Simulation summary

The (001) surface plane of Fe19As10 in P4 (slab: large) was studied in DFT-r2SCAN, where its adsorption energy of H by r2SCAN equals 0.36 eV, its adsorption energy of S by r2SCAN equals -0.22 eV and its adsorption energy of H less that of S by r2SCAN equals 0.58 eV.

The (001) surface of Ti2MnCu2Zn2 in I4/mmm (slab: large) was studied in DFT-r2SCAN, where its adsorption energy of H by r2SCAN equals -0.02 eV.